Q: What does PW6B95-D3(BJ)//ωB97X-D3(BJ) give for the homogeneous gas reaction in which IrF₆ and Al(CH₃)₂Cl swap ligands to yield IrClF₅ and Al(CH₃)₂F (remark: not checked against measurements; strong spin-orbit coupling is left out)?
A: The ΔrH(298 K) is -63.5 kJ/mol.

Q: What does ωB97M-V//ωB97X-D3(BJ) give for the gas-phase ligand substitution of MoCl₄ with SiH₃N(CH₃)₂, giving Mo(N(CH₃)₂)Cl₃ and releasing SiH₃Cl (remark: not checked against measurements)?
A: The ΔrH(298 K) is -32.1 kJ/mol, the reaction free energy ΔG at 100 °C and 1 bar is -32.8 kJ/mol, the reaction free energy ΔG at 200 °C and 1 bar is -32.7 kJ/mol, the reaction free energy ΔG at 300 °C and 1 bar is -32.6 kJ/mol and the reaction free energy ΔG at 400 °C and 1 bar is -32.5 kJ/mol.